Sc3Ru4Sn (R-3m); r2SCAN meta-GGA; optical dielectric constant (real part, 633 nm) 7.7; absorptive part ε_2 of the complex permittivity for 633 nm light 12
Y4Ru3Rh (P4/mmm); r2SCAN meta-GGA; optical dielectric constant (real part, 633 nm) -1.9; absorptive part ε_2 of the complex permittivity for 633 nm light 11
Ba3RuO7 (P4/mbm); r2SCAN meta-GGA; optical dielectric constant (real part, 633 nm) 2.2; absorptive part ε_2 of the complex permittivity for 633 nm light 5.9
Fe6IrSi (P4/mmm); r2SCAN meta-GGA; optical dielectric constant (real part, 633 nm) -6.6; absorptive part ε_2 of the complex permittivity for 633 nm light 24
MgPdAl3 (Pnma); r2SCAN meta-GGA; optical dielectric constant (real part, 633 nm) -13; absorptive part ε_2 of the complex permittivity for 633 nm light 30
Ni2IrPt2 (R-3m); r2SCAN meta-GGA; optical dielectric constant (real part, 633 nm) -18; absorptive part ε_2 of the complex permittivity for 633 nm light 22
SmPtAs (P63/mmc); r2SCAN meta-GGA; optical dielectric constant (real part, 633 nm) 5.7; absorptive part ε_2 of the complex permittivity for 633 nm light 15
SrAgAuIn (R3m); r2SCAN meta-GGA; optical dielectric constant (real part, 633 nm) -10; absorptive part ε_2 of the complex permittivity for 633 nm light 5.7
ZrPdAs (P-62m); r2SCAN meta-GGA; optical dielectric constant (real part, 633 nm) 8.2; absorptive part ε_2 of the complex permittivity for 633 nm light 18
RhPtAg (P4/nmm); r2SCAN meta-GGA; optical dielectric constant (real part, 633 nm) -20; absorptive part ε_2 of the complex permittivity for 633 nm light 25
SrCu6Sn2 (P4/mmm); r2SCAN meta-GGA; optical dielectric constant (real part, 633 nm) -9.3; absorptive part ε_2 of the complex permittivity for 633 nm light 17
La2YIn (P4/mmm); r2SCAN meta-GGA; optical dielectric constant (real part, 633 nm) -9.2; absorptive part ε_2 of the complex permittivity for 633 nm light 19
Pd6Sn2As (P-62m); r2SCAN meta-GGA; optical dielectric constant (real part, 633 nm) -6.4; absorptive part ε_2 of the complex permittivity for 633 nm light 24
Sb(SO4)2 (P-3m1); r²SCAN+rVV10; optical dielectric constant (real part, 633 nm) 4.9; absorptive part ε_2 of the complex permittivity for 633 nm light 0.66
Ni(O2)F (C222_1); r²SCAN+U; optical dielectric constant (real part, 633 nm) 1.2; absorptive part ε_2 of the complex permittivity for 633 nm light 1.1
HfZrMoCu (F-43m); r2SCAN meta-GGA; optical dielectric constant (real part, 633 nm) -7.8; absorptive part ε_2 of the complex permittivity for 633 nm light 24
Cu3Au12Al (P4/mmm); r2SCAN meta-GGA; optical dielectric constant (real part, 633 nm) -11; absorptive part ε_2 of the complex permittivity for 633 nm light 4.8
Mg3Ir3Si8 (F-43m); r2SCAN meta-GGA; optical dielectric constant (real part, 633 nm) 5.1; absorptive part ε_2 of the complex permittivity for 633 nm light 20
CaY (P-3m1); r2SCAN meta-GGA; optical dielectric constant (real part, 633 nm) -5.9; absorptive part ε_2 of the complex permittivity for 633 nm light 15
Ti4Ir5Ga (P4/mmm); r2SCAN meta-GGA; optical dielectric constant (real part, 633 nm) 16; absorptive part ε_2 of the complex permittivity for 633 nm light 25
La4PdGe2 (I-42d); r2SCAN meta-GGA; optical dielectric constant (real part, 633 nm) 3.3; absorptive part ε_2 of the complex permittivity for 633 nm light 20
FeCoRuAl (F-43m); r2SCAN meta-GGA; optical dielectric constant (real part, 633 nm) 19; absorptive part ε_2 of the complex permittivity for 633 nm light 35
Ca3Sn2N2 (I4/mmm); r2SCAN meta-GGA; optical dielectric constant (real part, 633 nm) 2.7; absorptive part ε_2 of the complex permittivity for 633 nm light 3.9
Ca3YRh8 (R3m); r2SCAN meta-GGA; optical dielectric constant (real part, 633 nm) -19; absorptive part ε_2 of the complex permittivity for 633 nm light 21
Sr2PtAgIn4 (Amm2); r2SCAN meta-GGA; optical dielectric constant (real part, 633 nm) -1.5; absorptive part ε_2 of the complex permittivity for 633 nm light 19
Nb2RuGa3 (P6_3/mmc); r2SCAN meta-GGA; optical dielectric constant (real part, 633 nm) 2.6; absorptive part ε_2 of the complex permittivity for 633 nm light 22
Mn2Pd3 (I4/mmm); r2SCAN meta-GGA; optical dielectric constant (real part, 633 nm) 2.5; absorptive part ε_2 of the complex permittivity for 633 nm light 31
Cu12Au3Zn (P4/mmm); r2SCAN meta-GGA; optical dielectric constant (real part, 633 nm) -11; absorptive part ε_2 of the complex permittivity for 633 nm light 7.1
YAlSn2 (P4/mmm); r2SCAN meta-GGA; optical dielectric constant (real part, 633 nm) -16; absorptive part ε_2 of the complex permittivity for 633 nm light 22
Ra2CeIrO6 (Fm-3m); r2SCAN meta-GGA; optical dielectric constant (real part, 633 nm) 3.1; absorptive part ε_2 of the complex permittivity for 633 nm light 3.1
Pd2PtAg2 (R-3m); r2SCAN meta-GGA; optical dielectric constant (real part, 633 nm) -14; absorptive part ε_2 of the complex permittivity for 633 nm light 16
MgRhIn4 (Pmma); r2SCAN meta-GGA; optical dielectric constant (real part, 633 nm) -11; absorptive part ε_2 of the complex permittivity for 633 nm light 34